{"formula": "BaSrAu2Si2", "sg": "P-6m2", "case": "periodic 1/1 multilayer", "xc": "GGA-PBEsol", "formation energy from the elements [eV atom⁻¹]": -0.64}
{"formula": "NbSeS", "sg": "R-3m", "case": "periodic 2/2 multilayer", "xc": "rev-vdW-DF2", "atomic volume [Å3/atom]": 20.8}
{"formula": "KEuO2", "sg": "R-3m", "xc": "GGA-PBEsol", "atomic volume [Å3/atom]": 16.5}
{"formula": "Sc2Se3", "case": "two-dimensional crystal", "xc": "HSE06+D3", "calculated minimum vertical band gap [eV]": 3.017}
{"formula": "VAu2", "sg": "Immm", "xc": "SevenNet-l3i5 (machine-learned potential)", "remark": "doubtful: it relaxed to a cell whose proportions differ from the given one's by over 8%", "incompressibility [GPa]": 142}
{"formula": "HfVS4", "sg": "P-3m1", "xc": "rMS-RPBEl", "density of states N(E) averaged over approximately EF ± 0.4 eV [states/eV per atom]": 0.369, "spin polarization near the Fermi level [%]": 85.89, "highest spin moment of any atom [μB]": 1.309}
{"formula": "L12 Pd3Sn", "sg": "Pm-3m", "xc": "r2SCAN meta-GGA", "calculated bandgap energy [eV]": 0.00}
{"formula": "MgZnC", "sg": "P4/mmm", "case": "2 + 2 superlattice", "xc": "GGA-PBEsol", "absorption edge at α = 10 μm⁻¹ [eV]": 1.978, "R(589 nm) [%]": 34.05, "index of refraction n for 589 nm light": 3.716, "optical extinction coefficient at a wavelength of 589 nm": 0.546, "index of refraction n for 193 nm light": 1.692, "optical extinction coefficient at a wavelength of 193 nm": 2.793}
{"formula": "ZnCN2", "sg": "R-3m", "xc": "HSE03", "50th-percentile optical transition energy [eV]": 8.236}
{"formula": "SnHgSe2", "case": "two-dimensional crystal", "xc": "r²SCAN+D3(BJ)", "remark": "doubtful", "conduction band minimum below the vacuum level [eV]": 4.32}
{"formula": "CoZnGe", "sg": "Amm2", "xc": "MACE-MPA-0 (machine-learned potential)", "Debye temperature from elastic constants [K]": 384.6}
{"formula": "NbTe2", "sg": "P-6m2", "expt.": "NbTe2 (phase not stated): band gap = 0 eV (metallic, no gap)", "xc": "r²SCAN+D3(BJ)-ATM", "calculated bandgap energy [eV]": 0.00}
{"formula": "Cu10AlIn", "sg": "P-62m", "case": "periodic 2/2 multilayer", "xc": "r2SCAN meta-GGA", "D_calc [g cm⁻³]": 8.617, "avg. NN distance rNN [angstrom]": 2.559, "a-axis length [angstrom]": 4.516, "unit cell dimension c [angstrom]": 16.96, "average distance from Al to its 12 nearest neighbors [angstrom]": 2.588, "average distance from In to its 12 nearest neighbors [angstrom]": 2.650}
{"formula": "VWO4", "sg": "Pmn2_1", "case": "periodic 2/2 multilayer", "xc": "GGA-PBEsol", "remark": "doubtful", "formation energy from the elements [eV atom⁻¹]": -2.10}
{"formula": "Ti6AgAu", "sg": "Pm-3", "case": "1 + 1 superlattice", "xc": "rSCAN", "remark": "doubtful: it includes the strain energy of another functional's geometry", "formation energy from the elements [eV atom⁻¹]": -0.19}
{"formula": "Co2Cu3Pd3", "sg": "Pmmn", "case": "2 + 2 superlattice", "xc": "EAM (force field)", "incompressibility [GPa]": 151}
{"formula": "MoWB4", "sg": "R3m", "case": "periodic 1/1 multilayer", "xc": "r²SCAN+rVV10", "remark": "doubtful: it includes the strain energy of another functional's geometry", "formation energy from the elements [eV atom⁻¹]": -0.40}
{"formula": "MgAgAs", "sg": "P4/nmm", "xc": "PET-OMAD-S (machine-learned potential)", "GH [GPa]": 27.38, "Young's modulus (Voigt–Reuss–Hill average) [GPa]": 73.05, "stiffness matrix element C11 [GPa]": 125.1, "stiffness matrix element C12 [GPa]": 28.37, "stiffness matrix element C13 [GPa]": 60.95, "stiffness matrix element C33 [GPa]": 112.7}
{"formula": "Cu3Ni3C2", "sg": "R32", "case": "1 + 1 superlattice", "xc": "r2SCAN meta-GGA", "atomic volume [Å3/atom]": 10.2}
{"formula": "TlRbLi2TeSe", "sg": "Pm", "case": "periodic 4/4 multilayer", "xc": "HSE06 hybrid DFT", "calculated bandgap energy [eV]": 2.01}
{"formula": "TiVN2", "sg": "R-3m", "case": "1 + 1 superlattice", "xc": "v2-sregTM", "calculated bandgap energy [eV]": 0.00}
{"formula": "Nb2Al3Pt3", "sg": "Pmmn", "case": "periodic 2/2 multilayer", "xc": "r2SCAN meta-GGA", "density of states N(E) averaged over approximately EF ± 0.4 eV [states/eV per atom]": 0.607}
{"formula": "LaIrAs", "sg": "I41md", "xc": "MS0", "formation energy from the elements [eV atom⁻¹]": -1.04}
{"formula": "Ba2Sr2AgAuO4F2", "sg": "Cm", "case": "periodic 2/2 multilayer", "xc": "HISS+SOC", "calculated bandgap energy [eV]": 4.18}